Pb2MgZn7Sn2O8 (P1)
functional: r2SCAN+rVV10
volumetric mass density: 6.85 g/cc
energy relative to competing phases: 114 meV/atom

BBaFO3Zn (P-6)
functional: r²SCAN
magnetization M: 0.00 μB per atom

CI2Y2 (P-3m1)
functional: r2SCAN+rVV10
cell volume per atom: 27.0 Å^3/atom

Ru5Sc2SiY (R-3m)
functional: r²SCAN
formation energy from the elements: -0.51 eV/atom

Au2Cu6Pd4Y (Cm)
functional: r²SCAN
volumetric mass density: 11.27 g/cc
energy relative to competing phases: 13 meV/atom
crystal binding energy relative to isolated atoms: 4.23 eV/atom
D(E_F): 0.31 per eV per atom

BRu2 (P-6m2)
functional: r²SCAN
volumetric mass density: 10.47 g/cc
energy relative to competing phases: 64 meV/atom
crystal binding energy relative to isolated atoms: 6.43 eV/atom
D(E_F): 0.71 per eV per atom

HfSn3F12 (P-1)
functional: derived from HSE06, and from the study of self-trapping (r2SCAN, with the carrier's self-interaction removed), with any spin-orbit correction
theoretical E_g (incl. any SOC shift) − STH level depth: 1.77 eV

O48PdSr16Ti15 (Fm-3m)
functional: HSE06
formation energy from the elements: -3.16 eV/atom